First-principles data

We ran LAK on r²SCAN geometries on an O atom (bonded to 1 In and 3 Zn; 3.07 Å from the defect) at an O vacancy holding two H (charge +2; as one H on metal and a hydroxyl; the missing O was bonded to 2 In and 1 Ga; nearest metals Ga at 1.8 Å, In at 2.4 Å, Zn at 2.9 Å, In at 3.0 Å and In at 3.7 Å) in melt-quenched amorphous InGaZnO4 (quench rate 270 K/ps) (remark: such values missed their lab check; a learned potential made the glass) and found that its ¹⁷O quadrupole coupling constant (C_Q) is 2.83 MHz.